formula; space group; system; functional; remark; result
gas-phase reaction Ga(iPrCp) → Ga + iPrCp; -; -; PBE0-D3(BJ); not checked against measurements; "bond dissociation enthalpy at 298 K 338.0 kJ/mol; reaction entropy at 298 K and 1 bar 139 J/(mol K)"
a-Ta2O5 with a surface OH coverage of 4.7 per nm²; -; "reaction O-[C5H13O2Si]* + Hf(NMe2)4 → O-Hf(NMe2)3* + [C5H13O2Si]NMe2 (Hf(NMe2)4 = tetrakis(dimethylamido)hafnium) at a full inhibitor layer of trimethoxy(propyl)silane (bound by Si(nPr)(OMe)3 + H* → SiC5H13O2* + CH4O; 1.6 per nm²), 1.27 nm² cell"; r2SCAN+rVV10; "not checked against measurements; one patch of a glass that a learned potential made; other bonds change too; the separated products may be too high; the slab has a lower form"; reaction energy (from the separated reactants to the separated products) 0.08 eV
the gas-phase ligand exchange Nb(CH3)3Cl2 + AlH3 → NbH(CH3)2Cl2 + AlH2(CH3); -; -; transition-state theory with Eckart tunneling on PBE0-D3(BJ)//ωB97X-D3(BJ); "not checked against measurements; overstated, as the saddle lies below the reactants"; "log10 of the rate constant in cm³ molecule⁻¹ s⁻¹ (100 °C, high-pressure limit) -9.4; log10 of the rate constant in cm³ molecule⁻¹ s⁻¹ (200 °C, high-pressure limit) -9.3; log10 of the rate constant in cm³ molecule⁻¹ s⁻¹ (300 °C, high-pressure limit) -9.3; log10 of the rate constant in cm³ molecule⁻¹ s⁻¹ (400 °C, high-pressure limit) -9.5"
interstitial O in a non-crystalline In-Ga-Zn mixed oxide (In:Ga:Zn = 3:1:2 by moles of metal); -; at a site where it rests at charge 0 as a peroxide ion, with O bonded to Zn at 2.16 Å, In at 2.21 Å, In at 2.40 Å, and O bonded to In at 2.12 Å, In at 2.25 Å, Fermi level at the conduction band minimum, against ½O2; r2SCAN meta-GGA; "a learned potential made the glass; not checked against measurements, and a related check on crystals missed; one site in one model; includes a lasting rearrangement of the glass"; formation energy (charge -2) -1.02 eV
Al(CH3)3* dissociation to Al(CH3)2* + CH3* on the Al termination of θ-CuAl2(001) at a precoverage of 5.5 Cl atoms nm⁻²; -; 1.46 nm² cell; rev-vdW-DF2; "the surface itself rearranges; the layer rearranges into a higher form than its reference, and a lower one may exist"; "Al-C distance in the transition state (breaking bond) 2.62 Å; magnitude of the transition state's imaginary frequency (rigid slab) 88 cm-1; net Bader charge on the adsorbate in the transition state -0.25 e; zero-point correction to the forward barrier -0.02 eV"
ZrO2; Pca21; interstitial Pt, with the pure elements as reservoirs; rev-vdW-DF2 with HSE06 band edges; "a lower state may be missing; not checked against measurements"; "formation energy with Fermi level in mid gap 5.95 eV; most stable charge with Fermi level in mid gap 0.00 e"
Si2N2O (disilicon dinitride oxide); No. 36; Cu_Si, charge -2, spin 1/2, about C1 symmetry, nucleus: O with 1 Si at 1.57 Å and 1 Cu at 1.85 Å, 1.85 Å from the atom with the most spin; r2SCAN on HSE06 geometries; in a test radical the isotropic part was over 25% off the all-electron value; "isotropic ¹⁷O hyperfine coupling a -36.6 MHz; axial ¹⁷O hyperfine coupling b (A∥ = a + 2b) -12.3 MHz"
cubic diamond (carbon); -; N_C-O_C complex, charge +1, C3v symmetry, atom: the defect's N, with 3 C as neighbours; HSE06 at r2SCAN's lattice; -; single-atom (Einstein) wavenumber (stiffest axis, with all other atoms held) 1000 cm-1
gaseous Si(nBu)Cl2; -; name: butyldichlorosilicon; B2GP-PLYP-D3(BJ)//ωB97X-D3(BJ); -; adiabatic electron affinity 2.15 eV
amorphous SiC:H with a hydrogen content of 42 at.% (simulation cell Si40C44H60); -; reaction Si-Si + HF → Si-F + H-Si of one molecule with one Si-Si bond, at one 2.4 Å bond picked for a low transition state, with the attacked Si bonded to 3 C and 1 Si, and the leaving Si to 3 C and 1 Si at angles of 96°, 101° and 118° to the bond; r2SCAN+rVV10; "barely checked against measurements; the glass is a bond-switching model; other bonds change too; probably about 0.2 eV too low, to judge by coupled cluster on molecules"; "transition-state energy (relative to the free gas and the empty glass) 0.67 eV; activation barrier (from the molecule's lowest state beside the bond) 1.08 eV"
butanal adsorbed on bare W(110); -; coverage 0.88 per nm², intact; r2SCAN+rVV10; this method missed its lab check; adsorption energy (negative if bound) -2.76 eV
amorphous oxide with a metal composition of In:Ga:Zn = 3:1:1; -; "O atom (neighbours Ga at 1.88 Å (which has 4 O), Zn at 2.04 Å (3 O), In at 2.12 Å (5 O), Zn at 2.15 Å (5 O); 2.56 Å from the defect) at an O vacancy (charge 0; the missing O was bonded to 2 In and 2 Zn; nearest metals In at 1.8 Å, Zn at 2.0 Å, Zn at 2.1 Å, In at 2.4 Å and Zn at 3.2 Å)"; r2SCAN with half a core hole; "such values missed their lab check; a learned potential made the glass"; "shift of the onset of the O K-edge absorption (relative to the same atom without the defect) -0.96 eV; shift of the centroid of the O K-edge absorption (relative to the same atom without the defect) -0.30 eV"
an O vacancy holding one H in amorphous In-Sn-Zn oxide (In:Sn:Zn = 3:1:2); -; 11 sampled sites that can trap electrons, Fermi level at the conduction band minimum; r2SCAN meta-GGA; "a learned potential made the glass; not checked against measurements"; share of sites whose stable charge is +1 100 %
the gas-phase dissociative ionization e⁻ + SnMe2I2 → SnMe2I⁺ + I + 2 e⁻; -; -; PBE0-D3(BJ)//ωB97X-D3(BJ); not checked against measurements; thermochemical threshold energy at 0 K 9.61 eV
atomic F adsorbed on Ge(111), with one Cl on each top Ge atom; -; coverage 0.80 per nm²; r2SCAN+rVV10; the gap nearly closes, so it's sensitive to the cell and method; "net Bader charge on the adsorbate -0.75 e; vacuum level shift on adsorption 0.08 eV; magnitude of the adsorbate's Hirshfeld spin moment 0.02 μB"
amorphous oxide with a metal composition of In:Ga:Zn = 1:2:1; -; "O atom (bonded to 2 In and 1 Ga; 2.68 Å from the defect) at interstitial H (charge -1; as a hydroxyl; nearest metals Zn at 2.3 Å, Zn at 2.4 Å, Ga at 2.5 Å, In at 2.7 Å and In at 3.0 Å)"; LAK on r2SCAN geometries; "such values missed their lab check; a learned potential made the glass; metals trap two of the electrons, and in HSE06 such forms are almost never as stable as charge +1"; quadrupole coupling C_Q of ¹⁷O 4.09 MHz
B1 magnesium oxide; -; V_Mg-H_i complex, in its lowest form at each charge; DD-r2SCAN; "the supercell may bias an open shell's anisotropy; not checked against measurements"; "slope of the formation energy with tensile biaxial strain in the (001) plane (charge +1, Fermi level at the valence band top, minimum over orientations) -95 meV/%; slope of the formation energy with tensile biaxial strain in the (001) plane (charge +1, Fermi level at the valence band top, maximum over orientations) -34 meV/%; slope of the formation energy with tensile strain under uniaxial stress along [110] (charge +1, Fermi level at the valence band top, minimum over orientations) -45 meV/%; slope of the formation energy with tensile strain under uniaxial stress along [110] (charge +1, Fermi level at the valence band top, maximum over orientations) -9 meV/%"
a-HfO2 with a surface OH coverage of 6.7 per nm²; -; reaction O-H* + Ru(EtCp)(NC4H4) → O-Ru(EtCp)* + pyrrole (Ru(EtCp)(NC4H4) = (ethylcyclopentadienyl)(pyrrolyl)ruthenium), 1.19 nm² cell, gas at 10 Pa; transition-state theory on optB88-vdW//r2SCAN+rVV10; "r2SCAN+rVV10 missed its lab check on sticking probabilities; one patch of a glass that a learned potential made"; "log10 of the net rate per site in s⁻¹, ignoring competing reactions (150 °C) -8.3; log10 of the net rate per site in s⁻¹, ignoring competing reactions (250 °C) -3.5; log10 of the net rate per site in s⁻¹, ignoring competing reactions (350 °C) -0.5; log10 of the net rate per site in s⁻¹, ignoring competing reactions (450 °C) -0.1"
O-vacancy defect in a-In-Ga-Zn-O of metal composition In:Ga:Zn = 1:1:2 (atomic); -; 162-atom sample no. 6, Fermi level at the conduction band minimum, against ½O2; DD-PBE0; "a learned potential made the glass; not checked against measurements"; lowest formation energy plus long-range migration barrier (charge +2) 4.66 eV
EI fragmentation pathway ScI + e⁻ → Sc⁺ + I + 2e⁻ (gas phase); -; -; CCSD(T)//ωB97X-D3(BJ); "not checked against measurements; includes a large, rough spin-orbit shift; a ground state's spin is unsure"; thermochemical threshold energy at 0 K 9.41 eV
aqueous conversion of [Zn(C2HO4)(H2O)4]⁺ (octahedral, singlet, ligand bound by 2 carboxyl O, protonated at carboxyl O) to [Zn(C2HO4)(H2O)3]⁺ (trigonal bipyramidal, singlet, ligand bound by 2 carboxyl O, protonated at carboxyl O); -; "balanced by liquid water; ligand, in any protonation state: oxalate"; r2SCAN-D4/SMD//B3LYP-D4 with no outer waters; not checked against measurements; standard Gibbs energy change at 25 °C 14.4 kJ/mol
NH2⁺ + Ti + 2e⁻ fragmentation channel of gas-phase Ti(NH2) under electron ionization; -; -; B2GP-PLYP-D3(BJ)//ωB97X-D3(BJ); "not checked against measurements; a ground state's spin is unsure"; thermochemical threshold energy at 0 K 14.31 eV
amorphous In-Ga-Zn oxide (In:Ga:Zn = 1:3:6); -; "Zn atom (bonded to 4 O; 2.45 Å from the defect) at interstitial H (charge -1; as a hydroxyl; nearest metals Zn at 2.4 Å, Zn at 2.7 Å, In at 2.7 Å, In at 2.7 Å and In at 2.8 Å)"; LAK on r2SCAN geometries; "such values missed their lab check; a learned potential made the glass; metals trap two of the electrons, and in HSE06 such forms are almost never as stable as charge +1; includes a lasting rearrangement of the glass; the sign means little, as η is near 1"; quadrupole coupling C_Q of ⁶⁷Zn 20.9 MHz
reaction of [Zn(H2O)6]²⁺ with HO2⁻ in water to give [Zn(HO2)(H2O)5]⁺ and H2O; -; ligand, in any protonation state: peroxide; LC-ωPBE-D3(BJ)/SMD//B3LYP-D4 with no outer waters; "the same calculation in ωB97M-V/SMD missed its lab check; the method's mean absolute error on like measurements is 8.8 log units"; log10 of the binding constant at 25 °C 9.4